Calculated properties

Compound & System & Functional & Remark & Energy barrier measured from the isolated adsorbed reactants [eV] \\
\hline
Langmuir–Hinshelwood reaction of Ir(acac)* with O* to Ir* + CH$_{3}$C(O)$_{2}$CHC(CH$_{3}$)O* on the Ir(100) facet & acac: acetylacetonate & rev-vdW-DF2 & this method missed its lab check & 1.66 \\
reaction Ru(C6H6)(chd)* + O* → Ru(cyclo[CCHCHCHCHCH])(chd)* + OH* on Ru(10-15) precovered with 5.9 O per nm² & 1.69 nm² cell, chd: 1,3-cyclohexadiene & r²SCAN+rVV10//rev-vdW-DF2 & the same calculation in rev-vdW-DF2 missed its lab check on clean surfaces' barriers; the layer rearranges into a higher form than its reference, and a lower one may exist; an adsorbate's ring lies on the surface, and has nearly left its metal; the search may have missed a lower arrangement of the layer & 1.28 \\